Simulation summary

r²SCAN predicts that Ba1 Cu2 Pt1 (R3m, rhombohedral) has a mean Bader atomic volume of barium of 28.9 Å3, a mean Bader atomic volume of platinum of 26.0 Å3 and a mean Bader atomic volume of copper of 17.2 Å3.
r²SCAN gives Pu3CSb (Pm-3m) a mean Bader atomic volume of plutonium of 22.6 Å3, a mean Bader atomic volume of carbon of 13.6 Å3 and a mean Bader atomic volume of antimony of 38.0 Å3.
r²SCAN predicts that CaAsO3 (Cmcm) has a mean Bader atomic volume of calcium of 11.8 Å3, a mean Bader atomic volume of arsenic of 10.9 Å3 and a mean Bader atomic volume of oxygen of 14.5 Å3.
r2SCAN+rVV10 gives Cd1 Cs2 Hf1 S4 (Fddd, orthorhombic) a mean Bader atomic volume of cesium of 40.1 Å3, a mean Bader atomic volume of cadmium of 20.6 Å3, a mean Bader atomic volume of hafnium of 14.4 Å3 and a mean Bader atomic volume of sulfur of 37.6 Å3.